{"compound": "Au", "system": "(111)-oriented film, about 12 Å thick, with platinum in place of the outermost gold", "method": "DFT (PBE)", "density of states N(E) averaged over approximately E_F ± 0.2 eV [states/eV per atom]": 0.580}
{"compound": "GeSiN2O", "space_group": "P21", "method": "DFT (PBE)", "average electronic part of the relative permittivity": 3.705, "long-wavelength index of refraction (isotropic average)": 1.925}
{"compound": "rutile-type SiO2", "system": "(001) slab, d_slab = 4.0 Å", "observed": "SiO2 (amorphous): mean surface energy = 0.26 J/m² (296 K, total surface energy, anhydrous, heat of solution)", "method": "BKS (force field)", "specific surface energy [J/m^2]": 4.51}
{"compound": "tetragonal MgCd2STe2", "space_group": "I-4m2", "system": "neutral H_i, relative to the pure elements, supercell of 30 atoms", "method": "SevenNet-l3i5 (machine-learned potential)", "E_form [eV]": 0.54}
{"compound": "hexagonal MoVS2Te2", "space_group": "P-6m2", "method": "LAK", "density of states N(E) averaged over approximately E_F ± 0.4 eV [states/eV per atom]": 0.361, "spin polarization ratio near the Fermi energy [%]": -39.07, "max. atomic spin moment m_s [Bohr magnetons]": 0.889}
{"compound": "monoclinic Al4As3Sb", "space_group": "Cm", "system": "(010) slab, d_slab = 6.2 Å", "method": "MACE-MPA-0+D3(BJ) (machine-learned potential)", "specific surface energy [J/m^2]": 0.81}
{"compound": "CrGeTe2", "system": "(10-10)-oriented film, slab thickness of about 11 Å, surface indexed in the ordered cell", "method": "DFT (PBE)", "a [Å]": 4.162, "cell parameter along the b axis [Å]": 6.795, "⟨d_NN⟩ [Å]": 2.825, "thickness t measured between outermost atomic centres [Å]": 9.795}
{"compound": "MgAg2", "space_group": "Immm", "system": "Li substituting for Mg, 1 in 9", "method": "r2SCAN meta-GGA", "remark": "doubtful: it includes the strain energy of another functional's geometry", "ΔE_sub [eV]": 0.06}
{"compound": "monoclinic Bi2Sb2S3Te3", "space_group": "Cm", "method": "optB88-vdW", "cell volume per atom [Å3/atom]": 31.2}
{"compound": "tetragonal Nb2W2Mo", "space_group": "I4/mmm", "method": "r2SCAN meta-GGA", "density of states N(E) averaged over approximately E_F ± 0.4 eV [states/eV per atom]": 0.510}
{"compound": "trigonal InAl2Sb3", "space_group": "P3m1", "system": "(11-20) slab, d_slab = 6.6 Å", "method": "DFT (PBE)", "remark": "doubtful: the gap is so narrow that the bands may be crossed or inverted", "calculated direct band gap [eV]": 0.315}
{"compound": "W2GeSi3", "space_group": "Amm2", "method": "r2SCAN meta-GGA", "formation enthalpy [eV atom⁻¹]": -0.18}
{"compound": "rhombohedral K4ZnP2", "space_group": "R-3m", "system": "(11-20) slab, d_slab = 8.5 Å", "method": "PBE+D3", "conduction band minimum below the vacuum level [eV]": 2.54}
{"compound": "tetragonal Ga4AlP5", "space_group": "I-4m2", "system": "(100) slab, d_slab = 3.9 Å", "method": "DFT (PBEsol)", "⟨d_NN⟩ [Å]": 2.285, "film thickness (nucleus to nucleus) [Å]": 2.831, "shortest nearest-neighbor distance [Å]": 2.279}
{"compound": "W", "system": "(001)-oriented film, about 8 Å thick, with silver in place of the outermost tungsten", "method": "PBE+rVV10L", "work function φ [eV]": 4.39}
{"compound": "rhombohedral TiCrC2", "space_group": "R-3m", "system": "neutral V_Ti, relative to the pure elements, supercell of 28 atoms", "method": "r2SCAN meta-GGA", "E_form [eV]": 5.37}
{"compound": "orthorhombic Hf3Nb5N8", "space_group": "Pmm2", "system": "neutral V_N (site 1 of 4), relative to the pure elements, supercell of 32 atoms", "method": "r2SCAN meta-GGA", "remark": "doubtful: it includes the strain energy of another functional's geometry", "E_form [eV]": 3.27}
{"compound": "CuInSe2", "space_group": "P3m1", "system": "under +1% of biaxial strain in the (0001) plane (on the ordered crystal's own axes)", "method": "DFT (PBE)", "calculated E_gap (HOMO-LUMO) [eV]": 0.000}
{"compound": "cubic PtZn2", "space_group": "Fm-3m", "system": "neutral H_i, relative to the pure elements, supercell of 24 atoms", "method": "MACE-MPA-0 (machine-learned potential)", "E_form [eV]": 0.34}
{"compound": "orthorhombic Cs2HgTeS", "space_group": "Pmc21", "method": "r2SCAN meta-GGA", "calculated energy band gap [eV]": 2.10}
{"compound": "orthorhombic Fe2CoNiB2", "space_group": "Fmm2", "system": "(110) slab, d_slab = 7.1 Å", "method": "r2SCAN meta-GGA", "remark": "doubtful: it includes the strain energy of another functional's geometry", "specific surface energy [J/m^2]": 2.44}
{"compound": "orthorhombic Zr3SiO8", "space_group": "Cmmm", "method": "HSE06@PBE", "calculated widest band gap in the vicinity of the Fermi level [eV]": 4.415, "calculated E_gap (HOMO-LUMO) [eV]": 4.415}
{"compound": "WNbS3Te", "space_group": "P3m1", "system": "neutral Te vacancy, 24-atom cell", "method": "r²SCAN+rVV10", "remark": "doubtful", "density of states N(E) averaged over approximately E_F ± 0.4 eV [states/eV per atom]": 0.276}
{"compound": "trigonal Si3CGe2", "space_group": "P3m1", "system": "(11-20) slab, d_slab = 3.6 Å", "method": "DFT-LDA", "⟨d_NN⟩ [Å]": 2.066, "film thickness (nucleus to nucleus) [Å]": 2.774, "shortest nearest-neighbor distance [Å]": 1.792}
{"compound": "rhombohedral Mg4GaBi", "space_group": "R-3m", "system": "(11-20) slab, d_slab = 4.7 Å", "method": "DFT (PBE)", "VBM depth below vacuum [eV]": 3.34}
{"compound": "C11b Cr2Al", "space_group": "I4/mmm", "system": "Pb_Al, sublattice concentration 1/9", "method": "DFT (PBE)", "a [Å]": 2.976, "c [Å]": 8.752, "average nearest-neighbor distance at the 14-coordinate dopant site [Å]": 2.819, "relative change in mean atomic volume [%]": 2.500}
{"compound": "trigonal ScGaAlN3", "space_group": "P3m1", "system": "(11-20) slab, d_slab = 4.6 Å", "method": "DFT (PBEsol)", "conduction band minimum below the vacuum level [eV]": 3.75}
{"compound": "trigonal Si2CGe", "space_group": "P3m1", "system": "(11-20) slab, d_slab = 6.8 Å", "method": "DFT (PBEsol)", "VBM depth below vacuum [eV]": 4.48}
{"compound": "bcc Fe", "system": "Ni_Fe, sublattice concentration 1/32", "method": "DFT (PBEsol)", "a [Å]": 2.789, "average nearest-neighbor distance at the 8-coordinate dopant site [Å]": 2.427, "relative change in mean atomic volume [%]": 0.372}
{"compound": "HfZrN2", "space_group": "P4/mmm", "method": "DFT (PBEsol)", "frequency of the lowest Γ-point optical mode (negative values denote imaginary frequencies) [1/cm]": 177.6}
{"compound": "orthorhombic Sn3SiC4", "space_group": "Amm2", "system": "B_Si, 25% B doping", "method": "DFT (PBE)", "calculated widest band gap in the vicinity of the Fermi level [eV]": 0.850, "calculated E_gap (HOMO-LUMO) [eV]": 0.000}
{"compound": "trigonal CaAl2Ge2", "space_group": "P-3m1", "method": "DFT (PBE)", "formation enthalpy [eV atom⁻¹]": -0.38}